## RuO4(ads) on clean Cu(100), molecularly adsorbed at 0.99 per nm²
r2SCAN+rVV10 results
deformation energy of the surface: 0.27 eV
deformation energy of the adsorbate: 3.50 eV
interaction energy of the deformed adsorbate and surface: -7.44 eV
nonlocal dispersion term of the adsorption energy: -0.44 eV
zero-point energy change on adsorption: -0.05 eV
highest harmonic wavenumber of the adsorbate: 968 cm-1

## O2 adsorbed on α-quartz SiO2(10-10) with 7.6 vicinal silanol groups per square nanometre, molecularly adsorbed at 0.76 per nm²
r2SCAN+rVV10 results
deformation energy of the surface: 0.00 eV
deformation energy of the adsorbate: 0.00 eV
interaction energy of the deformed adsorbate and surface: -0.14 eV
nonlocal dispersion term of the adsorption energy: -0.09 eV
zero-point energy change on adsorption: 0.02 eV
highest harmonic wavenumber of the adsorbate: 1623 cm-1

## SiBr4 on a distorted clean cubic TaN(100) surface, molecularly adsorbed at 0.65 per nm²
r2SCAN+rVV10 results
remark: partly dissociated, with a bond stretched by over 18%; the thin slab distorts; the surface is metastable, as it has a lower form; at best metastable, as a reacted form is lower in r2SCAN+rVV10
deformation energy of the surface: 1.03 eV
deformation energy of the adsorbate: 6.02 eV
interaction energy of the deformed adsorbate and surface: -11.79 eV
nonlocal dispersion term of the adsorption energy: -0.78 eV
zero-point energy change on adsorption: -0.02 eV
highest harmonic wavenumber of the adsorbate: 696 cm-1

## dicobalt hexacarbonyl tert-butylacetylene adsorbed on Si(111), with one Cl on each top Si atom, coverage 0.87 per nm², intact
r2SCAN+rVV10 results
deformation energy of the surface: 0.01 eV
deformation energy of the adsorbate: 0.00 eV
interaction energy of the deformed adsorbate and surface: -0.69 eV
nonlocal dispersion term of the adsorption energy: -0.57 eV

## BCl3(ads) on clean Ni(100), molecularly adsorbed at 1.04 per nm²
r2SCAN+rVV10 results
remark: at best metastable, as a reacted form is lower in r2SCAN+rVV10
deformation energy of the surface: 0.19 eV
deformation energy of the adsorbate: 1.78 eV
interaction energy of the deformed adsorbate and surface: -3.94 eV
nonlocal dispersion term of the adsorption energy: -0.51 eV
zero-point energy change on adsorption: -0.02 eV
highest harmonic wavenumber of the adsorbate: 610 cm-1

## AlMe2(OiPr) adsorbed on chlorinated monoclinic HfO2(-111), with 2.3 terminal Cl and 6.9 bridging Cl per nm², molecularly adsorbed at 0.76 per nm²
r2SCAN+rVV10 results
deformation energy of the surface: 0.15 eV
deformation energy of the adsorbate: 0.45 eV
interaction energy of the deformed adsorbate and surface: -1.45 eV
nonlocal dispersion term of the adsorption energy: -0.49 eV

## MeOH adsorbed on AlN(10-10), with one NH2 on each top Al and one H on each top N, molecularly adsorbed at 1.08 per nm²
r2SCAN+rVV10 results
deformation energy of the surface: 0.25 eV
deformation energy of the adsorbate: 0.08 eV
interaction energy of the deformed adsorbate and surface: -0.93 eV
nonlocal dispersion term of the adsorption energy: -0.17 eV
zero-point energy change on adsorption: 0.03 eV
highest harmonic wavenumber of the adsorbate: 3070 cm-1

## N adatom on a bare GaP(110) slab, surface coverage 0.80 /nm²
r2SCAN+rVV10 results
remark: a bond of the surface opens
deformation energy of the surface: 1.64 eV
interaction energy of the deformed adsorbate and surface: -5.20 eV
nonlocal dispersion term of the adsorption energy: -0.07 eV
zero-point energy change on adsorption: 0.09 eV
highest harmonic wavenumber of the adsorbate: 941 cm-1